Simulation summary

When V₃In (No. 123) (lattice fixed to that of Nb₃In) is calculated with MACE-MPA-0 (machine-learned potential), the elastic constant C44 is 23.94 GPa, the ν_VRH is -0.016, the vL (polycrystal) is 2.599 km s⁻¹, the aggregate shear-wave velocity VS is 1.853 km s⁻¹ and the ΘD (elastic) is 223.4 K.
We ran MACE-MPA-0 (machine-learned potential) on Al4PBiSb2 (I-42m) and found that its elastic constant C44 is 32.09 GPa, its ν_VRH is 0.317, its vL (polycrystal) is 4.493 km s⁻¹, its aggregate shear-wave velocity VS is 2.326 km s⁻¹ and its ΘD (elastic) is 255.3 K.